Simulation summary

When SnSiGe2 (space group #156) is calculated with r2SCAN0 (remark: doubtful), the computed band gap is 0.8 eV.